Simulation summary

Crystal  Space group  System  Functional  Remark  Result  measured
In3AlCd2Se8  No. 166  -  DFT-PBEsol  -  θ_D from the mean sound velocity 210.2 K  -
PtMn2Ti  No. 123  +−+− spin arrangement  DFT-r2SCAN  doubtful  E − E(FM start) 273.2 meV per Mn atom  -
Ga2Al2B3As7  R3m  +3% biaxial strain in the (0001) plane, other dimensions held  DFT-PBEsol  -  calculated electronic band gap 0.0 eV  -
BiZrPt16  No. 12  -  HSEsol  -  calculated electronic band gap 0.0 eV  -
WCu2MgN4  No. 121  uniaxial strain ε = -1.5% along [100]  BLYP  -  D(E) averaged from about 0.2 eV below to about 0.2 eV above E_F 0.653 states/eV per atom  -
Si4NbC3N2  No. 166  -  DFT-r2SCAN  -  theoretical density 4.964 g/cm^3; mean NN distance 1.963 Å; cell length a 2.883 Å; lattice constant c 37.56 Å; mean Si-site bond distance (CN = 6) 2.032 Å  -
TaLaBa2O6  No. 148  uniaxial strain ε = +0.75% along [1-100]  DFT-PBEsol  doubtful  hole effective mass m_h* harmonically averaged over directions 1.439 m_e  -
D03 AlFe3  -  -3.6% axial strain along [111] at fixed cross-section  HISS  doubtful: the cells may be in different spin or electronic states, so their differences needn't come from the stated change  magnetic moment per atom 2.1 Bohr magnetons per atom  unstrained AlFe3 (Fm-3m): saturation moment per atom 1.3 μB